With ωB97X-D3(BJ), we obtain for gaseous As(NH2)⁻ (doublet, anion of: amidoarsenic) an interatomic distance d(As-N) of 1.905 angstrom.